PBEsol predicts that Pb substituting for Al (5-fold site) in Ba2MgAl3Ge4 in C222 (1 in 9) has a DOS near E_F (about ±0.4 eV) of 0.330 states/eV per atom. r²SCAN gives a neutral N vacancy (site 2 of 4) in TaNb2N3 in Imm2 (24-atom cell) a DOS near E_F (about ±0.4 eV) of 0.260 states/eV per atom. r²SCAN+D3(BJ)-ATM gives a neutral Al-on-V antisite in V2CuAl in P4/mmm (32-atom cell) a DOS near E_F (about ±0.4 eV) of 0.699 states/eV per atom. rev-vdW-DF2 predicts that CoNb2Se6 in #12 has a DOS near E_F (about ±0.4 eV) of 0.693 states/eV per atom. r²SCAN+rVV10 predicts that a neutral Pt monovacancy (site 3 of 4) in Ta2Pt9Ni in #123 (supercell of 24 atoms) has a DOS near E_F (about ±0.4 eV) of 0.492 states/eV per atom, a spin polarization around the Fermi energy of -27.79 %, a total magnetic moment per cell of 2.977 Bohr magnetons and a largest local magnetic moment (spin contribution) of 1.146 Bohr magnetons. HSE06 predicts that Y substituting for Zr in Zr4PtGa in I422 (1 in 16) (remark: doubtful: the cells may differ in a second way, such as a distortion that only some of them made, so their differences needn't come from the stated change) has a DOS near E_F (about ±0.4 eV) of 0.777 states/eV per atom. SOGGA predicts that a neutral Sn vacancy (site 4 of 7) in SnGe in R3m (42-atom cell) has a DOS near E_F (about ±0.4 eV) of 0.227 states/eV per atom. rev-vdW-DF2 predicts that SrCa3Pt in #221 has a DOS near E_F (about ±0.4 eV) of 0.632 states/eV per atom, a G_H of 16.48 GPa, a Young's modulus (Voigt–Reuss–Hill average) of 41.43 GPa, a single-crystal elastic constant C11 of 60.68 GPa, a single-crystal elastic constant C12 of 12.23 GPa and a single-crystal elastic constant C44 of 12.68 GPa. PBEsol predicts that neutral B in an interstitial position in Pt5Pd in #123 (supercell of 24 atoms) has a DOS near E_F (about ±0.4 eV) of 1.390 states/eV per atom. PBEsol gives a neutral Ir monovacancy in IrPd3Al4 in #146 (supercell of 32 atoms) a DOS near E_F (about ±0.4 eV) of 0.370 states/eV per atom. r²SCAN predicts that a neutral Cu monovacancy (next to 12 Cu) in Cu7Si in #225 (supercell of 32 atoms) has a DOS near E_F (about ±0.4 eV) of 0.257 states/eV per atom. HSE06 predicts that neutral C in an interstitial position in U3As4 in #220 (supercell of 28 atoms) has a DOS near E_F (about ±0.4 eV) of 0.200 states/eV per atom, a spin polarization around the Fermi energy of 70.17 %, a total magnetic moment per cell of 22 Bohr magnetons and a largest local magnetic moment (spin contribution) of 1.859 Bohr magnetons.